Computed values

Compound & Space group & Case & Method & Electron effective mass m* [m0] \\
\hline
OPb & Pmn21 & sheet, 1 layer & r2SCAN+D3(BJ) & 0.33 \\
NbO10V3 & Amm2 & - & PBE & 1.46 \\
In2AlGaN4 & Pm & - & LDA & 0.14 \\
BiGa6O14P & R3m & - & LDA & 0.52 \\
Li2O5SiTi & P4/nmm & - & revTPSS & 1.99 \\
Ga2SeTe & R3m & sheet, 3 layers & PBE+D3(BJ) & 0.14 \\
AlN2Sc & Cm & - & PBEsol & 1.12 \\
Bi4S4Br3Cl & Pm & - & PBE+D3 & 0.43 \\